When the rubidium zinc neptunium sulfide RbZnNpS3 (space group Cmcm, #63) is calculated with r²SCAN+rVV10, the electron density of states mass is 1.1 m_e, the effective density of conduction states at 300 K is 2.8e+19 per cm³, the distance to the next conduction band of its spin is 0.01 eV, the hole mass is 3.8 m_e, the hole density of states mass is 4.9 m_e and the effective density of valence states at 300 K is 2.8e+20 per cm³.
When Mn8O10Cl3 (space group P1, #1) is calculated with r²SCAN+U, the electron density of states mass is 7.3 m_e, the effective density of conduction states at 300 K is 4.9e+20 per cm³, the distance to the next conduction band of its spin is 0.01 eV, the hole mass is 37 m_e, the hole density of states mass is 11 m_e and the effective density of valence states at 300 K is 9.5e+20 per cm³.
We ran r²SCAN+U on the strontium manganese oxide Sr6MnO8 (space group Fm-3m, #225) and found that its electron density of states mass is 1.6 m_e, its effective density of conduction states at 300 K is 4.9e+19 per cm³, its distance to the next conduction band of its spin is 0.20 eV, its hole mass is 1.7 m_e, its hole density of states mass is 3.2 m_e and its effective density of valence states at 300 K is 1.4e+20 per cm³.
We ran r²SCAN on the lithium indium gallium sulfide Li2InGaS4 (space group I-4, #82) and found that its electron density of states mass is 0.36 m_e, its effective density of conduction states at 300 K is 5.4e+18 per cm³, its distance to the next conduction band is 0.89 eV, its hole mass is 1.2 m_e, its hole density of states mass is 1.5 m_e and its effective density of valence states at 300 K is 4.5e+19 per cm³.